With DFT (r2SCAN), we obtain for the 13 O atoms (those within 4 Å of the defect) at an O vacancy (charge 0; the missing O was bonded to 1 In, 2 Ga and 1 Zn; nearest metals In at 1.6 Å, Zn at 2.0 Å, Ga at 2.3 Å, Ga at 2.5 Å and Ga at 2.8 Å) in non-crystalline InGaZnO4 (remark: not checked against measurements; a learned potential made the glass) an average defect-induced change in the initial-state O 1s binding energy of the same atoms of 0.13 eV.